| crystal | case | method | remark | isotropic ⁹¹Zr hyperfine coupling a [MHz] |
|---|---|---|---|---|
| m-zirconia | complex formed by an oxygen vacancy and a scandium-for-zirconium substitution (VO–ScZr), charge 0, spin 1/2, on the O site with 3 Zr at a mean 2.09 Å, about C1 symmetry, nucleus: Zr with 6 O at 2.04 to 2.26 Å, with the most spin | PBEsol on HSE06 geometries | hardly checked against measurements for such a metal; much of the isotropic part may be the PAW potential's error; the isotropic part is numerically unsure by about 3 MHz; the orbital term is left out, and may be large; the isotropic part lacks core polarization | -87.6 |